DFT (r2SCAN) gives the (100) face of ordered Sn0.5Ge0.5O2 [I41md, No. 109] an ionization energy of 7.71 eV.